Simulation summary

Crystal  Space group  Case  Functional  Remark  Result
gaseous Zr(NH2)(NMe2)2  -  name: amidobis(dimethylamido)zirconium  binary-encounter-Bethe (BEB) theory on G0W0 levels//ωB97X-D3(BJ)  not checked against measurements  total electron-impact ionization cross section at 50 eV 25.7 Å²; total electron-impact ionization cross section at 70 eV 26.7 Å²; total electron-impact ionization cross section at 100 eV 25.7 Å²; total electron-impact ionization cross section at 200 eV 20.2 Å²; total electron-impact ionization cross section at 500 eV 11.8 Å²; total electron-impact ionization cross section at 1000 eV 7.10 Å²
gas-phase dissociative ionization e⁻ + Co(CO)2(NO)(PMe3) → Co(CO)2(PMe3)⁺ + NO + 2 e⁻  -  -  ωB97M-V//ωB97X-D3(BJ)  not checked against measurements; far from the other functionals; spin-contaminated  0 K thermochemical threshold energy 7.53 eV
gas-phase oxygen transfer Ir(Me-amd)(CO)2 + N2O → IrO(Me-amd)(CO)2 + N2  -  Me-amd: N,N'-dimethylacetamidinate  ωB97M-V//ωB97X-D3(BJ)  this method missed its lab check on activation energies; spin-contaminated; a far lower saddle may exist  enthalpy of activation at 298 K (singlet pathway, from separated reactants) 157.2 kJ/mol
wurtzite aluminium nitride  P63mc  nearest-neighbor Si_{Al}–Ca_{Al} pair, global-minimum configuration found for each charge state  r²SCAN  the spin is unsure; the pair may not be bound; not checked against measurements  ΔV_rel (q = +2, EF = EV) 9.3 Å^3; relaxation volume for q = +2, EF at the CBM 22.8 Å^3; gradient of formation energy against tensile biaxial strain, (001) plane, charge +2, p-type limit (EF at VBM) -26 meV/%; strain sensitivity of the defect formation energy under [100] uniaxial tensile stress, signed minimum over orientations (q = +2, Fermi level at VBM) -33 meV/%; upper limit over orientations of the formation energy vs. tensile strain slope, uniaxial stress along [100], charge +2, Fermi energy at the valence band edge 5 meV/%
reaction RhCl(CO)* → RhCl* + CO* on Si-terminated MnP-type RhSi(011) (axes b < a < c) precovered with 3.8 Cl per nm²  -  slab area 1.58 × 10⁻¹⁴ cm² per cell  harmonic transition-state theory on rev-vdW-DF2  this method missed its lab check on clean surfaces' barriers; the barrier may be too high, as the path starts above the reactants' lowest state; the saddle has no imaginary mode on a rigid slab  log10 k_fwd (s⁻¹) at 200 °C 1.1; log10 k_fwd (s⁻¹) at 300 °C 3.0; log10 k_fwd (s⁻¹) at 400 °C 4.4; common logarithm of the rate constant of the back reaction in s⁻¹ per site, at 300 °C and unit coverages 5.7
adsorbate-free α-quartz SiO2(0001) slab capped by siloxane linkages  -  reaction GaMe3 → GaMe2* + Me* (dissociative adsorption), simulation box cross-sectional area: 1.44 nm2  transition-state theory on rev-vdW-DF2//r²SCAN+rVV10  r2SCAN+rVV10 missed its lab check on barriers; may be largely strain  log_10 k(300 °C) for barrier crossing by the adsorbed reactant (k in s⁻¹) -14.4; log_10 k(400 °C) for barrier crossing by the adsorbed reactant (k in s⁻¹) -10.6
free-standing single-layer hexagonal BN  -  one impact of a neutral 25 eV Ne atom, 0° incidence (along the surface normal), flight line 0.71 Å from B and 0.73 Å from N in the top plane, slab temperature 0 K, depth = distance below the highest host atom, negative if above  r²SCAN molecular dynamics  one trajectory, not a mean  instantaneous separation r between the projectile and its nearest neighbour at 0.8 fs 3.01 Å; instantaneous separation r between the projectile and its nearest neighbour at 5 fs 2.38 Å; instantaneous separation r between the projectile and its nearest neighbour at 9.3 fs 1.79 Å; instantaneous separation r between the projectile and its nearest neighbour at 14.7 fs 1.26 Å; instantaneous separation r between the projectile and its nearest neighbour at 35.5 fs 2.37 Å; instantaneous separation r between the projectile and its nearest neighbour at 52.9 fs 3.14 Å
Al2O3 film on the Al0.25Ga0.75N(0001) substrate  -  Al atom (bonded to 4 O at 1.74 to 1.85 Å; 3.3 Å from the defect's centre; 4.8 Å into the amorphous Al2O3 from the interface at the Ga face (0001) of Al0.25Ga0.75N) at interstitial H (charge +1; 4.9 Å into the amorphous Al2O3 from the interface at the N face (000-1) of Al0.25Ga0.75N) in a stack  HSE06 ΔSCF  atoms' shifts narrowly missed their lab check; one small model of the interface; the glass has partly ordered; the frozen core made Al's shifts 12% off in test molecules; includes this model's interface dipole  Al 2p core-level shift (CLS) from the mean binding energy inside the Al0.25Ga0.75N in the absence of the defect 2.00 eV
N2H4* → 2 NH2* on Cp-precovered Rh(111) (1.9 Cp/nm²)  -  slab area 1.57 × 10⁻¹⁴ cm² per cell  RPBE//rev-vdW-DF2  not checked against measurements  reaction energy at infinite separation of the adsorbed species -1.09 eV
a regular As-As bond with added O near the interface of Al2O3 on As-terminated GaAs(001)  -  1.0 Å into the GaAs from interface 1, the upper As-terminated (001) face of GaAs against Al2O3  HISS  one site in one model; one charge is only metastable; the passivant doesn't stay bonded at the defect; the defect moves or rebonds away from this site; includes a wider rearrangement of the stack; the same calculation in HSE06 missed its lab check  (+2/0) charge transition level above the VBM of GaAs -0.07 eV; (+1/0) charge transition level above the VBM of GaAs -0.62 eV
3C-SiC(001) (2×1), H-covered apart from the site  -  reaction CH3* + H* → CH2* + H2(g) (elimination from an adsorbed fragment; the group's H leaves with the other site's H) at the two atoms of one dimer (Si-CH3 and Si-H), slab model with a 1.52 nm² lateral cell  transition-state theory on RPBE//r²SCAN+rVV10  not checked against measurements; a spin crossing wasn't calculated  log10[k(1100 °C)/s⁻¹] 2.8; log10[k(1350 °C)/s⁻¹] 4.7; log10[k(1600 °C)/s⁻¹] 6.0
ordered Hf0.5Zr0.5O2  Pc  nearest-neighbor W_{Hf}–Al_{Zr} pair, polar orthorhombic phase, Hf and Zr in alternate (001) planes, charge 0, spin 1/2, about C1 symmetry, nucleus: Hf with 7 O at 2.06 to 2.30 Å, 3.44 Å from the atom with the most spin  HSE  -  spin-up minus spin-down electron count in the atom's Voronoi cell 0.004 electrons; d-orbital spin population in the atom's PAW sphere 0.002 electrons